Computed values

PBEsol+D3 predicts that MgGaAlSe2STe in P1 has an electron effective mass of 0.23 m_e.
r2SCAN predicts that CsRbK2ZnAs2 in R3m has a lowest zone-center optical phonon frequency (negative if imaginary) of 28.54 cm^-1.
r2SCAN gives Mo3Mn3Ir3SiGe2 in Imm2 (remark: doubtful) a V/N of 13.8 Å³ per atom.
r2SCAN predicts that Nb4CN in Cmmm (same cell size and shape as Hf4CN) has a nearest-neighbor distance averaged over all atoms of 2.232 Å and an average Nb-site bond length (3 nearest neighbors) of 2.258 Å.
MACE-MPA-0 (machine-learned potential) gives Cu5S4Te in R3m an incompressibility of 68 GPa.
TM predicts that ordered Li0.5Na0.5GaS2 in I-4 has an enthalpy of formation of -1.04 eV/atom.
RS-DDH predicts that CsScO2 in P63/mmc has a calculated band gap of 4.29 eV.
PBEsol gives the magnesium hafnium oxide Mg2HfO4 in Pbam (remark: without LO-TO splitting) a highest optical phonon frequency at Γ of 717 cm^-1.
r²SCAN+SOC predicts that BaMgAg in P4/nmm has a calculated band gap of 0.00 eV.
LDA predicts that cesium dichloroiodide in P6_3/mmc has a one-third of the trace of the high-frequency dielectric tensor of 2.465, a zero-frequency electronic refractive index (directional average) of 1.570 and a birefringence (ne − no) of 0.383. Measurements on CsICl2 (R-3m) find a refractive index of 1.637 (at 589 nm, in the basal plane).
r²SCAN+D3(BJ) gives ordered AlTe0.25Se0.5S0.25 in Pm an electron effective mass of 0.45 m_e.
MS0 predicts that Na2ScSbSe4 in P2/m has an enthalpy of formation of -1.20 eV/atom.